ωB97M-V//ωB97X-D3(BJ) gives the reaction Ge(OH)3⁺(g) → Ge(OH)2⁺(g) + OH(g) (remark: not checked against measurements) a fragmentation energy at 0 K of 4.02 eV.
r²SCAN + defect scattering theory gives a substitutional Ta impurity in elemental ruthenium (P6_3/mmc) a Δρ0,avg/c in the dilute limit of 2.89 μΩ cm per at.%, a Δρ0,a/c in the dilute limit of 3.10 μΩ cm per at.% and a Δρ0,c per at.% in the dilute limit of 2.48 μΩ cm per at.%.
HSE06-D3(BJ)//r²SCAN+rVV10 gives the etch reaction ZnCl2(s) + C2H6(g) → ZnCl(C2H5)(g) + HCl(g) of periodic bulk crystal of ZnCl2 (Pna21) (remark: only r2SCAN+rVV10 has a lab check's verdict) an overall ΔE per removed atom of 3.08 eV.
r²SCAN+rVV10 gives an antipolar Pbca HfO2 (211) slab in vacuum (5 cation layers) (Miller indices referred to a 10.0 × 5.2 × 5.0 Å cell, 8 H2O adsorbed per 89 Å² surface cell on each side) (remark: this method missed its lab check) a surface energy (mean of both faces, relative to the crystal and free H2O at 0 K) of -0.3 J/m² and an average adsorption energy E_ads per H2O molecule, referenced to the clean slab (negative if favourable) of -1.320 eV.
rev-vdW-DF2 on r²SCAN+rVV10 geometries predicts that single Bi adatom on a free-standing pristine 1H-MoTe2 monolayer (remark: not checked against measurements; assumes that the spin changes freely) has an Eb for penetration through the sheet, from the landing site of 1.85 eV.
r²SCAN-D4//PBE0-D3(BJ) gives the gas-phase reaction TaBr4 → TaBr3 + Br (remark: a ground state's spin is unsure) a BDE at 298 K of 376.5 kJ/mol.
DFT-PBEsol gives an Ir adatom on Cu(111) (unreacted with the surface) (remark: the same calculation in r2SCAN+rVV10 missed its lab check) an E_bind vs. free atom (> 0 if bound) of 4.90 eV.
PBE0-D3(BJ) gives the gas-phase reaction Mo(OMe)6 → MoH(OMe)5 + HCHO (remark: not checked against measurements) a ΔH‡_298K for a single step of 206.1 kJ/mol and a ΔS‡ (298 K, 1 bar), one step of -7 J/(mol K).
rev-vdW-DF2 predicts that SiH3SiH2SiH2 adsorbed on the CH2CHCH2-precovered Si-terminated CoSi2(111) surface (6.3 CH2CHCH2/nm²) (in-plane cell area 1.12 nm²) (remark: this method missed its lab check on clean surfaces; the surface itself rearranges; the layer rearranges into a higher form than its reference, and a lower one may exist; an adsorbed state may be short-lived; a pose with a barely broken bond is lower; the search may have missed a lower arrangement of the layer) has an E_ads − E_ads(clean surface), positive if weaker of 1.94 eV.
LAK ΔSCF on r²SCAN geometries predicts that an In atom (neighbours O at 2.08, 2.12, 2.14, 2.18, 2.38 and 2.49 Å; nearest metal Ga at 3.06 Å; 2.59 Å from the defect) at interstitial H (charge +1; as a hydroxyl; nearest metals Zn at 2.6 Å, In at 2.6 Å, In at 2.6 Å, Zn at 3.0 Å and Ga at 3.0 Å) in amorphous In-Ga-Zn-O (In:Ga:Zn = 2:1:1) (remark: not checked against measurements; a learned potential made the glass; without the cell's charged background, about 0.2 eV higher per unit of positive charge) has a ΔBE(In 3d) relative to the In mean in the defect-free film of 0.00 eV.
HSE06 on r²SCAN+rVV10 geometries predicts that F in place of O at the head-to-tail 90° domain wall on (101) in tetragonal PbTiO3 (charge +1, defect at (0.5, 0, 0.5) of the non-polar parent's cell, one defect per 89 Å² of wall) (remark: not checked against measurements; the periodic cell distorts the wall's potential step; uncorrected for its images' field, which can attract the wall) has an E_bind (defect–wall, positive when attractive) of 0.086 eV and an unsigned energy difference of the defect between the two domains of 0.002 eV.
DFT (r2SCAN) gives F on O's site next to interstitial H in alpha-quartz SiO2 (P3221) (charge 0, C1 symmetry, local vibrational mode: the 3rd highest of 4, mainly a stretch of Si-F, in a phonon gap) a proportion of the vibrational mode's kinetic energy localised on the fluorine of the defect of 0.46, a fraction of the mode's kinetic energy on a Si atom 1.58 Å from the defect's F atom of 0.43 and an angle between the c axis and the displacement of the defect F atom of 48 deg.
CCSD(T)//ωB97X-D3(BJ) gives electron-induced dipolar dissociation (DD) of an isolated MoH molecule into Mo⁺ and H⁻ (remark: not checked against measurements) a thermodynamic energy threshold E_thr at 0 K of 8.68 eV.
optB88-vdW//rev-vdW-DF2 gives the reaction tmeda* → CH3N(CH2)CH2CH2N(CH3)CH3* + H* on Al/Ni-terminated NiAl(110) (tmeda: tetramethylethylenediamine) (remark: not checked against measurements) a ΔEr (each adsorbed species calculated separately) of 0.51 eV.
DFT (r2SCAN) gives the C40 VSi2(0001) / 7 atomic planes of N-terminated rock-salt TiN(111) / C40 VSi2(0001) junction (bottom-to-top order, 3:7:3 commensurate interface supercell (surface cells per layer), max. strain 0.6%, layer-to-layer twist of close-packed rows 18°, then 18°) (remark: an idealized interface; a lower structure may exist) a d_interlayer (TiN/top VSi2) of 1.19 Å, a minimum N-Si distance at the interface between the TiN and the upper VSi2 of 1.72 Å, a minimum N-V distance at the interface between the TiN and the upper VSi2 of 1.99 Å, a minimum Ti-Si distance at the interface between the TiN and the upper VSi2 of 2.68 Å and a minimum Ti-V distance at the interface between the TiN and the upper VSi2 of 2.74 Å.
DFT (r2SCAN) predicts that an O atom (bonded to 1 In, 2 Ga and 1 Zn; 2.46 Å from the defect) at interstitial H (charge -1; as H on metal; nearest metals Ga at 1.6 Å, Zn at 2.0 Å, Ga at 2.6 Å, Zn at 3.1 Å and In at 3.2 Å) in InGaZnO4 (amorphous, low density, 5.53 g/cm³) (remark: such values missed their lab check; a learned potential made the glass; usually not the lowest form at this charge) has a ¹⁷O quadrupole coupling constant (C_Q) of -1.83 MHz and an electric-field-gradient (EFG) asymmetry η of 0.59.
DFT (r2SCAN) predicts that a Zn atom (bonded to 4 O; 3.45 Å from the defect) at interstitial H (charge +1; as a hydroxyl; nearest metals Zn at 2.4 Å, Zn at 2.6 Å, Zn at 2.6 Å, Zn at 2.6 Å and Zn at 2.7 Å) in amorphous gallium zinc oxide with an atomic Ga:Zn ratio of 1:5 (remark: not checked against measurements; a learned potential made the glass; without the cell's charged background, about 0.2 eV higher per unit of positive charge; with the core hole its sign may differ) has an initial-state Zn 1s binding energy relative to the average for zinc in the defect-free film of 0.58 eV and an initial-state Zn 1s core-level shift (CLS) from the same atom's binding energy in the pristine structure of -0.01 eV.
binary-encounter-Bethe (BEB) theory on Hartree-Fock orbitals with an ωB97M-V threshold gives gaseous AuMe(CNMe) (name: methyl(methyl isocyanide)gold) (remark: not checked against measurements; Hartree-Fock's electronic state may differ from DFT's) a Maxwellian EII rate coefficient at kT_e = 2 eV of 5.2e-16 m³/s, a Maxwellian EII rate coefficient at kT_e = 3 eV of 3.6e-15 m³/s, a Maxwellian EII rate coefficient at kT_e = 5 eV of 2.1e-14 m³/s and a Maxwellian EII rate coefficient at kT_e = 10 eV of 1.1e-13 m³/s.
harmonic transition-state theory on r²SCAN+rVV10//rev-vdW-DF2 gives the reaction CNH* → NH* + C* on Si-terminated NbSi2(10-12) (remark: the same calculation in rev-vdW-DF2 missed its lab check on barriers; the surface itself rearranges) a log10(k_rev/s⁻¹) at 300 °C, per site at unit coverages of -3.0.
RPBE//rev-vdW-DF2 predicts that the surface step NH3* + Cl* ⟶ NH2* + HCl* on TaSi2(10-12) terminated by Si (remark: not checked against measurements) has a ΔEr (each adsorbed species calculated separately) of 0.63 eV.
r²SCAN on HSE06 geometries predicts that interstitial N next to interstitial N in 4H-SiC (P63mc) (4H polytype, charge -1, spin 1/2, about C1 symmetry, nucleus: N with 1 C at 1.40 Å and 2 Si at 1.68 to 1.76 Å, part of the defect, 2.17 Å from the atom with the most spin) (remark: this charge is never the stable one) has a ¹⁴N nuclear quadrupole coupling constant of 2.34 MHz and a spin-up minus spin-down electron count in the atom's Voronoi cell of 0.075 electrons.
r²SCAN-D4/SMD//B3LYP-D4 predicts that the aqueous cleavage of the Si-O bond of Si(OH)2-O in the ring Si(OH)2O(SiH2O) (a cluster model of strained SiO2) by HF with H3O⁺ (associative mechanism, 3 additional explicit waters, preformed etchant complex at 1 mol/L) (remark: this method missed its lab check; the change with temperature is unreliable) has a log₁₀(k_TST/s⁻¹) per bond (80 °C, [preassociated etchant] = 1 M) of 6.5.
RPBE gives Pt at the coincidence interface of Cu(111) with Ru(0001) (one solute atom per 0.72 nm², matched at 13:12 surface cells, rotated by 16.1°, Ru strained by -2.7% and -2.7%) (remark: the same calculation in r2SCAN missed its lab check; an idealized interface, with no sites tried inside the Ru; the conductor would break within itself first) a Rice-Wang change in work of separation per solute atom, solute on the Cu fracture surface (negative if embrittling) of -0.08 eV.
ωB97X-D3(BJ) predicts that gaseous Ta(NtBu)Cl3⁻ (doublet, anion of: (tert-butylimido)trichlorotantalum) has a d(Ta–N) of 1.773 Å, a shortest distance from the central tantalum atom to a ligand chlorine atom of 2.370 Å, a longest center-to-ligand Ta–Cl distance of 2.411 Å, a min ∠Cl-Ta-Cl of 89 deg, a widest Cl–Ta–Cl angle of 117 deg and a smallest Cl–Ta–N bond angle of 109 deg.
transition-state theory on optB88-vdW//r²SCAN+rVV10 (no better than guessing on published processes) predicts that the initial uptake of tetrakis(dimethylamido)hafnium after the inhibitor butylphosphonic acid (100 Pa; a full layer wherever it stays) on bare Cu(111) versus amorphous SiO2 with 4.1 OH per nm² (precursor at 10 Pa) (remark: r2SCAN+rVV10 missed its lab check on sticking probabilities; first steps on ideal surfaces, not a film's selectivity; one patch of a glass that a learned potential made; the slab has a lower form; this approach missed its lab check on selectivity; uptake on Cu(111) may be too low; uptake on SiO2 is rough) has a log10 of the relative uptake rate on Cu(111) versus SiO2 at 150 °C of -31.2, a log10 of the relative uptake rate on Cu(111) versus SiO2 at 250 °C of -25.3 and a log10 of the relative uptake rate on Cu(111) versus SiO2 at 350 °C of -21.3.
r²SCAN+rVV10 predicts that a lone rhodium (Rh) atom on free-standing pristine monolayer 1H-MoS2, lattice stretched 4% in both in-plane directions (where the adatom comes to rest) has a Bader effective charge of Rh, positive for electron loss of 0.27 e, a Hirshfeld magnetic moment of Rh of 0.57 μ_B, a total magnetization of 1 μ_B, a shortest rhodium–sulfur distance of 2.26 Å and a shortest rhodium–molybdenum distance of 2.66 Å.
detailed balance with unit sticking on rev-vdW-DF2 predicts that AlCl2I adsorbed on Al/Co-terminated CoAl(110) (remark: this method missed its lab check on binding energies; a pose with a barely broken bond is lower; some starts fell apart, so it may be short-lived) has a log10 k_des (s⁻¹) at 200 °C of -8.5, a log10 k_des (s⁻¹) at 300 °C of -4.2 and a log10 k_des (s⁻¹) at 400 °C of -1.1.
r²SCAN + T-matrix and Boltzmann transport gives Sb replacing Si in beta-trisilicon tetranitride (q = -1, Sb relaxed into a vacancy–Sb_i-like complex, phonon–electron scattering omitted, n_def = 1 × 10^20 cm^-3, directional avg.) (remark: this method missed its lab check on dopants that give free carriers; the defect's scattering is probably a little low; this method makes the pure crystal's conductivity far too high) a lattice thermal conductivity (T = 300 K, boundary mean free path Λb = 20 nm) of 16.0 W/m·K, a lattice thermal conductivity (T = 300 K, boundary mean free path Λb = 100 nm) of 27.6 W/m·K and a lattice thermal conductivity (T = 300 K, boundary mean free path Λb = 1000 nm) of 41.2 W/m·K.
transition-state theory on r²SCAN+rVV10 predicts that the reaction Si-C + H2 → Si-H + H-C of one molecule with one Si-C bond in OSG network (SiCOH) of composition Si32C16O48H32 whose bridging units are 25% CH2 (representative scissile bond of 1.87 Å, attacked Si center bearing 1 O and 3 C, departing C bearing 2 H and 2 Si, angled 109°, 110° and 116° from that bond) (remark: not checked against measurements; the glass is a bond-switching model; other bonds change too; no tunnelling or back reaction) has a log10 prefactor (s⁻¹, incl. ZPE term, 900 °C) of 10.0.
dielectric-dependent range-separated hybrid r²SCAN predicts that Al_Se defect in a free-standing 2H-MoSe2 monolayer (remark: such values missed their lab check) has a (+1/0) charge transition level above the VBM of 0.42 eV, a donor ionization energy (+1/0) of 2.02 eV, a vacuum-aligned ε(+1/0) of -5.57 eV, an acceptor ionization energy (0/-1) of 1.40 eV, a (0/-1) charge transition level below the CBM of 1.04 eV and a vacuum-aligned ε(0/-1) of -4.59 eV.
r²SCAN ΔSCF gives N replacing Se neighboring interstitial H in 2H-tungsten(IV) selenide (P6_3/mmc) (2H polytype, at the measured lattice, charge 0, atom: W with 1 N at 2.10 Å and 5 Se at 2.53 Å, 2.1 Å from the defect) (remark: such values missed their lab check, which had only other elements) a W 4f core-level shift (CLS) referenced to the ideal bulk crystal of 0.12 eV, an initial-state contribution to the W 4f core-level shift relative to the perfect crystal of 0.10 eV and a screening contribution to the W 4f binding-energy shift with respect to the pristine crystal of 0.02 eV.
ωB97X-D3(BJ) predicts that gaseous Al(CH3)2F has a permanent dipole moment of 1.97 D.